Computed values

Q: What does rVV10 give for trigonal Ge<sub>2</sub>Bi<sub>2</sub>O<sub>5</sub> (P-3m1, #164)?
A: The formation energy is -0.99 eV/atom.

Task: estimate the DFT (PBEsol) result for orthorhombic ordered ZnS<sub>0.6</sub>Te<sub>0.4</sub> (Imm2, #44).
Answer: calculated smallest direct gap 0.744 eV